Simulation summary

## In3GaN2As2 (space group Cmm2), neutral N vacancy, 32-atom cell
r2SCAN results
density of states within about 0.4 eV of the Fermi energy: 0.140 states/eV per atom